Computed values

Compound & System & Theory & Remark & Result \\
\hline
polar Pca2₁ phase of Hf0.25Zr0.75O2 with 6.25 cat.% Ce & zero stress, single Zr23Hf7Ce2O64 SQS, homogeneous polarization switching via the tetragonal phase & HSE06 on r2SCAN+rVV10 geometries & not checked against measurements & ferroelectric switching barrier 39.5 meV per formula unit \\
Zn-V co-doped wurtzite AlN with 16.7% Zn and 8.33% V on the cation sites & zero stress, one Al36Zn8V4N48 SQS supercell, coherent switching path through the planar layered-hexagonal structure & DFT-PBEsol & not checked against measurements; a structure has almost no gap, so the k-mesh may be too coarse & ferroelectric switching barrier 189.9 meV per formula unit; ΔE(reversed − initial), same dopant site occupancy 3.8 meV per formula unit \\
polar Pca2₁ ZrO2 containing Y on 6.25% of cation sites together with compensating O-site vacancies on 1.56% of O sites & uniform switching with polar-spacer interchange, (111) film, ε_biax = +1%, one quasirandom Zr30Y2O63 cell & r2SCAN+rVV10 & not checked against measurements & ferroelectric switching barrier 26.9 meV per formula unit; ΔE(reversed − initial), same dopant site occupancy 13.6 meV per formula unit; spontaneous polarization Ps (half the switched charge along c) 44.8 μC/cm2; Ps (⊥ film plane) 25.7 μC/cm2 \\
polar Pca2₁ phase of ZrO2 with 6.25 cat.% Ge & uniform switching with polar-spacer interchange, (111) film, ε_biax = +2%, one quasirandom Zr30Ge2O64 cell & HSE06 on r2SCAN+rVV10 geometries & not checked against measurements; the polar phase is strongly distorted & ferroelectric switching barrier 6.4 meV per formula unit \\